First-principles data

- In7AlAs8 in F-43m, As vacancy, site 16e at 0.88 0.88 0.88: DD-RSH-CAM (remark: further charges may be stable) (+/0) donor level above the valence band 0.78 eV, (+/0) donor level below the conduction band 0.00 eV
- rutile tin dioxide, (100) facet, O termination above Sn, from the bulk band edges: hybrid DFT (HSE06) CBM depth below vacuum 6.47 eV; vs measured: SnO2 (P42/mnm): electron affinity = 4.8 eV
- MoO3 in Pna21, S on O's site, site 4a at 0.2 0.29 0.46, in the growth that favours it most: r²SCAN with HSE06 band edges (remark: further charges may be stable) defect formation energy at the valence band maximum (q = +4) -6.11 eV, defect formation energy at the valence band maximum (q = +3) -3.59 eV, defect formation energy at the valence band maximum (q = +2) -1.38 eV, defect formation energy at the valence band maximum (q = +1) 1.19 eV, defect formation energy at the valence band maximum (q = 0) 3.53 eV, defect formation energy at the valence band maximum (q = -1) 6.83 eV
- Ti4SiN2 in Cmcm, (100) facet, Ti4SiN2 termination above Ti4SiN2: DFT (r2SCAN) E_vac − E_F 3.39 eV
- simmonsite (Na2LiAlF6), (001) facet, half a layer of Na termination above F, from the bulk band edges: DFT (r2SCAN) CBM depth below vacuum -0.57 eV
- GaAl3As4 in P-43m, As_Ga: r²SCAN with HSE06 band edges ZPL (h⁺ capture at q = 0) 0.98 eV, lattice relaxation energy for hole capture by the 0 charge state 0.10 eV, E_em (radiative h⁺ capture, initial charge 0) 0.87 eV, PL FWHM (300 K, hole capture, initial charge 0) 0.17 eV
- RbLiHfS3 in Cmcm, N_S, on the 8f position with (x, y, z) = (0, 0.38, 0.54): r²SCAN with HSE06 band edges unpaired-electron count n_unp at a net charge of +2 1, unpaired-electron count n_unp at a net charge of +1 0.00, unpaired-electron count n_unp at a net charge of -1 0.00
- LaIr3Ge2 in P6/mmm, (10-10) facet, half a layer of LaIr termination above Ge: DFT (r2SCAN) E_vac − E_F 3.33 eV
- YSc3Se6 in P2_1/m, F_Se, site 2e, (x, y, z) = (0.45, 0.25, 0.11), μ limit with the lowest defect E_form: r²SCAN with HSE06 band edges formation energy with the Fermi level at midgap -0.01 eV
- Ag2SiSe3 in P2_1/c, Pm_Ag, Wyckoff position 4e at (0.27, 0.54, 0.76): r²SCAN with HSE06 band edges (remark: further charges may be stable) PL FWHM (300 K, hole capture, initial charge 0) 0.41 eV
- MgSi(P0.3665As0.6335)2 in I-42d, random solid solution: hybrid DFT (HSE06) energy of the lowest conduction band near the k-point (0.1, 0, 1) above the valence-band top 2.22 eV
- Ga4SnO8 in C2/m, (71-1) facet, Ga4SnO8 termination above Ga4SnO8, from the bulk band edges: DFT (r2SCAN) CBM depth below vacuum 5.19 eV
- SrZrSi2O7 in P2_1/c, (010) facet, SrZr termination above O, from the bulk band edges: hybrid DFT (HSE06) E_vac − E_VBM 6.23 eV
- molybdenum ditelluride in Cmce: r²SCAN+rVV10 calculated electronic band gap 0.99 eV; vs measured: MoTe2 (2H): band gap = 1.0 eV (approximate value)
- Cu2CdGeTeSe3 in Cm, (20-1) surface, ending in CdSe2 over Ge and, on the other side, ending in Te over 2 Cu: r²SCAN+rVV10 mean surface excess energy per unit area 0.58 J/m2, average isotropic surface stress (positive = tensile) 0.8 N/m
- Ag2MgSnS4 in I-4, V_Sn: hybrid DFT (HSE06) (2+/−) transition level above the valence band 0.99 eV, (2+/−) transition level below the conduction band 0.93 eV, (−/2−) double acceptor level above the valence band 1.37 eV, (−/2−) double acceptor level below the conduction band 0.55 eV